Simulation summary

Calculations on FeB-type TiSi [Pnma] with r²SCAN yield a plasma energy ħω_p (r2SCAN) of 2.46 eV, a r2SCAN square-wire resistivity ρ (w = 8 nm, T = 300 K) of 55.3 uOhm cm, a ρph(77 K) from Ziman's formula with r2SCAN of 1.56 uOhm cm, a phonon-limited temperature coefficient of resistivity α (r2SCAN, 300 K) of 0.421 % per K, a Drude relaxation time at 300 K (r2SCAN) of 38.8 fs and a ρ_max/ρ_min over crystal directions of 1.05.